DFT results

[TeOF2(OH)3]− in water, singlet state, octahedral geometry; B3LYP-D4/C-PCM with 12 explicit outer waters; ⟨d(Te–F)⟩ 1.985 angstrom; average Te=O bond length 1.855 angstrom; mean Te–O(hydroxo) distance 1.964 angstrom; number of hydrogen bonds donated to outer-sphere water molecules 3; count of accepted hydrogen bonds from outer-sphere water 5
perovskite SrHfO3:Y,Nb (1 Y_Hf + 1 Nb_Hf per 8 f.u.), most stable configuration found, cell and ions fully relaxed, P-1 symmetry; DFT (PBEsol) (remark: not checked against measurements); lowest zone-center optical phonon frequency of the 40-atom cell without LO-TO splitting 60 cm^-1; maximum optical phonon frequency at Γ (40-atom cell, LO–TO splitting neglected) 801 cm^-1